transition-state theory on RPBE with r2SCAN+rVV10's prefactor predicts that a lone Cr adatom on stepped Ag(111) at the B step (triangular microfacet) (remark: the same calculation in r2SCAN+rVV10 missed its lab check on barriers; the prefactor is assumed, and may be tenfold off; only a scale, as the barrier is under 3 kT) has a step-down rate per path via exchange with a step-edge atom at 250 °C of 1.6e+11 s⁻¹ and a step-down rate per path via exchange with a step-edge atom at 400 °C of 2.6e+11 s⁻¹.